Computed values

crystal, symmetry, theory, result
CsBaPtAu, F-43m, r2SCANh, calculated lowest direct bandgap 0.65 eV; density ρ 8.66 g/cm^3
Ti2Sb, "I4/mmm, tetragonal", GGA-PBE, calculated band-gap energy 0.0 eV
Y2Co3Al, R32, r²SCAN, volume 17 Å³ per atom
Sr3Ga2P4, C2/c, HSE, calculated lowest direct bandgap 1.85 eV
Na2Fe3O6, "C2/m, monoclinic", r²SCAN, density ρ 4.14 g/cm^3; E_hull (compound itself excluded from the hull) 58 meV per atom; energy of cohesion 4.66 eV atom⁻¹
LiCoAs, "P4/nmm, tetragonal", GGA-PBE, total magnetic moment per atom 0.0 μB/atom
LiNiMnF6, "P4_2nm, tetragonal", r2SCAN+U, total magnetic moment per atom 0.0 μB/atom
Bi(HSeO3)(SeO3), "Cmc2_1, orthorhombic", r2SCAN+D4, density ρ 4.61 g/cm^3; E_hull (compound itself excluded from the hull) 46 meV per atom